Computed values

r2SCAN predicts that orthorhombic Sr₂AuF₆ (Cmce, no. 64) has a rms displacement at 298 K (Sr, a) of 0.091 Å, a rms displacement at 298 K (Sr, b) of 0.087 Å, a rms displacement at 298 K (Sr, c) of 0.087 Å, a rms displacement at 298 K (Au, a) of 0.079 Å, a rms displacement at 298 K (Au, b) of 0.097 Å and a rms displacement at 298 K (Au, c) of 0.097 Å. r2SCAN+rVV10 gives tetragonal Ba₂WS₅ (I4mm, no. 107) a rms displacement at 298 K (Ba, c) of 0.108 Å, a rms displacement at 298 K (Ba, perpendicular to c) of 0.125 Å, a rms displacement at 298 K (W, c) of 0.087 Å, a rms displacement at 298 K (W, perpendicular to c) of 0.105 Å, a rms displacement at 298 K (S, c) of 0.127 Å and a rms displacement at 298 K (S, perpendicular to c) of 0.112 Å. r2SCAN gives tetragonal Ge₃Si (P4̄m2, no. 115) a rms displacement at 298 K (Ge, c) of 0.081 Å, a rms displacement at 298 K (Ge, perpendicular to c) of 0.082 Å, a rms displacement at 298 K (Si, c) of 0.081 Å and a rms displacement at 298 K (Si, perpendicular to c) of 0.082 Å. r2SCAN gives Bi2O3 (P21/c) a rms displacement at 298 K (Bi, a) of 0.102 Å, a rms displacement at 298 K (Bi, b) of 0.099 Å, a rms displacement at 298 K (Bi, c) of 0.099 Å, a rms displacement at 298 K (O, a) of 0.137 Å, a rms displacement at 298 K (O, b) of 0.107 Å and a rms displacement at 298 K (O, c) of 0.112 Å. r2SCAN gives monoclinic Sr₃Ta₂O₈ (C2/c, no. 15) a rms displacement at 298 K (Sr, a) of 0.084 Å, a rms displacement at 298 K (Sr, b) of 0.076 Å, a rms displacement at 298 K (Sr, c) of 0.082 Å, a rms displacement at 298 K (Ta, a) of 0.067 Å, a rms displacement at 298 K (Ta, b) of 0.065 Å and a rms displacement at 298 K (Ta, c) of 0.065 Å. r2SCAN+rVV10 gives monoclinic Ba₂GeP₂ (P2₁/c, no. 14) a rms displacement at 298 K (Ba, a) of 0.108 Å, a rms displacement at 298 K (Ba, b) of 0.102 Å, a rms displacement at 298 K (Ba, c) of 0.102 Å, a rms displacement at 298 K (Ge, a) of 0.096 Å, a rms displacement at 298 K (Ge, b) of 0.105 Å and a rms displacement at 298 K (Ge, c) of 0.094 Å. r2SCAN predicts that V5Si3 (P63/mcm) has a rms displacement at 298 K (V, c) of 0.065 Å, a rms displacement at 298 K (V, perpendicular to c) of 0.062 Å, a rms displacement at 298 K (Si, c) of 0.073 Å and a rms displacement at 298 K (Si, perpendicular to c) of 0.060 Å. r2SCAN predicts that orthorhombic BaCaSi (Pnma, no. 62) has a rms displacement at 298 K (Si, a) of 0.111 Å, a rms displacement at 298 K (Si, b) of 0.108 Å and a rms displacement at 298 K (Si, c) of 0.112 Å.